First-principles data

Compound & Space group & Theory & Enthalpy of formation [eV/atom] \\
\hline
Al5RhCo4 & P4/mmm, no. 123 & DFT (r2SCAN) & -0.68 \\